Task: estimate the rev-vdW-DF2 result for the surface reaction Al(CH3)F_ads → Al(CH3)_ads + F_ads on single-crystal Mo(110) (remark: this method missed its lab check).
Answer: transition-state energy relative to the adsorbed reactant 0.43 eV

Task: estimate the optB88-vdW//rev-vdW-DF2 result for the elementary step CH3C(C)C(C)(CH3)O* + * → CH3C(C)C(CH3)O* + C* on Ru(0001) (remark: the same calculation in rev-vdW-DF2 missed its lab check).
Answer: transition-state energy relative to the adsorbed reactant 0.74 eV